Simulation summary

HSE06 hybrid DFT predicts that C$_{17}$H$_{16}$O$_{2}$ in P2$_{1}$ has a theoretical smallest direct gap of 3.92 eV and a theoretical band gap in the presence of spin-orbit coupling of 3.92 eV. r2SCAN+rVV10 gives Cu$_{3}$P$_{2}$Se$_{8}$ in P-3m1 an E$_{f}$ of -0.07 eV/atom.